DFT results

Calculations on Mg2Hf2Ti (space group I4/mmm) with HSE (remark: doubtful: it includes the strain energy of another functional's geometry) yield an E_f of 0.0 eV/atom.
With PET-OMAD-S (machine-learned potential), we obtain for TaMoN (space group Cm, #8) an E_f of -0.7 eV/atom.
Calculations on CdIn₂SnP₄ (space group I4̄2m, #121) with GGA-PBEsol yield an E_f of -0.1 eV/atom.
Calculations on BaAu₂ (space group I4₁/amd, #141) with r²SCAN yield an E_f of -0.8 eV/atom.
Calculations on tetragonal silver tantalate with DFT-LDA (remark: doubtful: it includes the strain energy of another functional's geometry) yield an E_f of -2.3 eV/atom.
Calculations on Cd₂SnSiP₄ (space group I4̄, #82) with r²SCAN+SOC (remark: doubtful: it includes the strain energy of another functional's geometry) yield an E_f of -0.2 eV/atom.
Calculations on Au₆CuAl₂ (space group Fmmm, #69) with PET-OMat-S (machine-learned potential) yield an E_f of -0.3 eV/atom.
Calculations on Lu₄C₃ (space group I4̄3d, #220) with r²SCAN+SOC (remark: doubtful: it includes the strain energy of another functional's geometry) yield an E_f of -0.6 eV/atom.
With vdW-DF2, we obtain for Zn₂Cd₂SSeTe₂ (space group P4̄, #81) (remark: doubtful: it includes the strain energy of another functional's geometry) an E_f of -0.6 eV/atom.
Calculations on Ba4Te3Se (space group Im-3m) with MS2 (remark: doubtful: it includes the strain energy of another functional's geometry) yield an E_f of -1.8 eV/atom.
Calculations on TlHF2 (space group I4/mcm) with HSE yield an E_f of -1.8 eV/atom.
Calculations on Tl₂Po (space group P3, #143) with PET-MAD-S 1.6 (machine-learned potential) (remark: doubtful: it includes the strain energy of another functional's geometry) yield an E_f of -0.3 eV/atom.
Calculations on In₃GaP₂Sb₂ (space group P3m1, #156) with SOGGA yield an E_f of -0.1 eV/atom.
Calculations on LaY₂In₆ (space group P6/mmm, #191) with MS-PBEl (remark: doubtful: it includes the strain energy of another functional's geometry) yield an E_f of -0.5 eV/atom.
With GGA-PBEsol, we obtain for PdNiCuIn2 (space group P3m1) an E_f of -0.1 eV/atom.
With r²SCAN, we obtain for Ba2Mg6In (space group C2/m) an E_f of -0.1 eV/atom.
Calculations on stannite-type Cu₂HgSnSe₄ with optB88-vdW yield an E_f of -0.3 eV/atom.
Calculations on Zr₃Ni₄Si₄ (space group Immm, #71) with PET-OMat-S (machine-learned potential) yield an E_f of -0.9 eV/atom.
With MACE-MPA-0 (machine-learned potential), we obtain for Sc5ZrIn4 (space group P4/mmm) (remark: doubtful: it relaxed to a cell whose proportions differ from the given one's by over 8%) an E_f of -0.4 eV/atom.
With AM05, we obtain for lithiotantite (LiTa₃O₈) (remark: doubtful: it includes the strain energy of another functional's geometry) an E_f of -2.8 eV/atom.
Calculations on Y₅Pd₄Ga (space group P4/mmm, #123) with GGA-PBEsol yield an E_f of -0.8 eV/atom.
With DFT-LDA, we obtain for RuCoNi₂ (space group P6̄m2, #187) (remark: doubtful: it includes the strain energy of another functional's geometry) an E_f of 0.1 eV/atom.
With PET-OMat-S (machine-learned potential), we obtain for YAgHfS₄ (space group Imma, #74) an E_f of -1.5 eV/atom.
With MS0, we obtain for a sheet of VPdTe4 (space group Cm) (1 layer) (remark: doubtful: it includes the strain energy of another functional's geometry) an E_f of -0.3 eV/atom.